low-density a-InGaZnO4 (ρ = 4.75 g/cm³), Zn atom (bonded to 4 O; 3.31 Å from the defect) at interstitial H (charge +1; as a hydroxyl; nearest metals Ga at 2.4 Å, In at 2.6 Å, Zn at 2.8 Å, Ga at 3.2 Å and Zn at 3.3 Å) by LAK on r2SCAN geometries (remark: such values missed their lab check; a learned potential made the glass) => ⁶⁷Zn quadrupole coupling C_Q (eQV_zz/h) 20.8 MHz